compound & symmetry & functional & result \\
\hline
Tl$_2$CdSnTe$_4$ & I$\bar{4}$2m, tetragonal & HSE06+D3 & calculated bandgap 0.4 eV \\
(103) tetragonal Ni₂ErGe₂ surface & #139 & DFT-r2SCAN & r²SCAN ΔE$_{ads}$(O) -1.25 eV; r²SCAN ΔE$_{ads}$(C) 2.75 eV; carbon adsorption energy minus oxygen adsorption energy with the r2SCAN meta-GGA functional 4.00 eV \\
HfSe$_2$S & P2$_1$/m, monoclinic & r2SCAN+D4 & D$_{calc}$ 6.78 g/cc; energy above the convex hull of competing phases -3 meV per atom \\
NaAg$_3$TiSe$_4$ & P$\bar{4}$3m, cubic & r2SCAN+rVV10 & D$_{calc}$ 4.97 g/cc; energy above the convex hull of competing phases 23 meV per atom; atomisation energy per atom 3.64 eV per atom \\